First-principles data

## amorphous SiO2 with 4.1 OH per nm², etch step (*O)3SiF + HCl(g) + NH3(g) → (*O)2SiClF + *OH + NH3(g) (HCl breaking the Si-O back bond, with NH3 as the proton's relay), at the Si that starts bonded to F at 1.58, O at 1.60, O at 1.61 and O at 1.63 Å, whose 1.63 Å bond breaks, 1.45 nm² cell
r²SCAN+rVV10 results
remark: one patch of a glass that a learned potential made; one site of one small amorphous model; the reference surface relaxed to a lower form; the surface is metastable, as it has a lower form
new Si-Cl bond length in the product: 2.01 angstrom
new O-H bond length in the product: 0.96 angstrom

## H/Si0.5Ge0.5(100)-(2×1) (two H per dimer, one on each atom), reaction Si-H* + BCl3 → Si-Cl* + BHCl2, 1.22 nm² surface unit cell
r²SCAN+rVV10 results
remark: one random arrangement of the alloy
Si–Cl bond length of the newly formed bond in the product: 2.08 angstrom

## (2×1) Si(100) with H on every dimer atom, one each, etch step (*O)2(*SiH)SiH + HCl(g) → (*O)2SiHCl + *SiH2 (HCl breaking the Si-Si dimer bond; O inserted in two of its back bonds), surface unit cell of 1.18 nm²
r²SCAN+rVV10 results
new Si–Cl bond length in the product: 2.04 angstrom
new Si–H bond length in the product: 1.48 angstrom

## β-Si3N4(0001) with 6.0 × 10^14 cm⁻² NH2 and 6.0 × 10^14 cm⁻² NH, etch step (*N)2(*NH)SiF + HCl(g) → (*N)(*NH)SiClF + *NH (HCl breaking the Si-N back bond (to *N)), surface unit cell of 1.50 nm²
r²SCAN+rVV10 results
new Si–Cl bond length in the product: 2.33 angstrom
new N–H bond length in the product: 1.00 angstrom